When a surface Mg atom (bonded to 5 O; 2.2 Å below the adsorbate-free surface's top heavy atom) beside intact adsorbed ZrCp(NMe2)3 on bare MgO(100) (coverage 0.71 per nm²) is calculated with HSE06 ΔSCF on r2SCAN+rVV10 geometries (remark: its lab check passed, but had no case like this; a bond of the surface opens), the ΔEB(Mg 2p3/2) relative to the substrate line is 0.30 eV.